Simulation summary

According to PBEsol, Se incorporated on the P sublattice (Se_P) (4-fold site) in FeTi2P2Cl2 [P1, no. 1] (1 in 8) (remark: doubtful: the cells may be in different spin or electronic states, so their differences needn't come from the stated change) has a change in volume per atom of 5.684 %.

At the PBE level, Se incorporated on the Cl sublattice (Se_Cl) in Cs2AgInCl6 double perovskite [Fm-3m, no. 225] (16.7% Se) (remark: doubtful) shows a change in volume per atom of 3.684 %.

According to PBEsol, a P substitutional (P_Sn) (site 1 of 2) in Sn [P63/mmc, no. 194] (3.12% P) (remark: doubtful) has a change in volume per atom of -1.569 %.

According to PBEsol, Nb incorporated on the Mo sublattice (Nb_Mo) in ordered W0.5Mo0.5O3 [P4cc, no. 103] (1 in 4) (remark: doubtful) has a change in volume per atom of 4.937 %.

According to PBEsol, Hf incorporated on the Ti sublattice (Hf_Ti) in TiAg3 [Pm-3m, no. 221] (25% Hf) (remark: doubtful) has a change in volume per atom of 1.542 %.

At the rev-vdW-DF2 level, vanadium incorporated on the Ta sublattice in CrTaSe4 [P-6m2, no. 187] (1 in 4) (remark: doubtful) shows a change in volume per atom of -1.075 %.

At the PBEsol level, Ru incorporated on the Co sublattice (Ru_Co) (site 6 of 10) in FeCo5 [Cm, no. 8] (3.33% Ru) (remark: doubtful: the cell may not be fully relaxed) shows a change in volume per atom of 0.816 %.

At the PBE level, Ta incorporated on the Re sublattice (Ta_Re) in cubic ReO3 (25% Ta) (remark: doubtful) shows a change in volume per atom of 2.572 %.

According to PBEsol, Hg substituting for Ga in Li2Ga [Cmcm] (1 in 12) has a change in volume per atom of 1.082 %.

At the r2SCAN level, F incorporated on the O sublattice (F_O) in α-quartz SiO2 (1 in 18) shows a change in volume per atom of 5.593 %.

According to r2SCAN, Ga incorporated on the Zn sublattice (Ga_Zn) (6-fold site) in AgZn2 [P63/mmc, no. 194] (12.5% Ga) has a change in volume per atom of 1.645 %.

At the r2SCAN level, a Ga substitutional (Ga_Zn) in hcp Zn (1 in 36) (remark: doubtful: the k-mesh, or the interpolation on it, may be too coarse) shows a change in volume per atom of 1.279 %.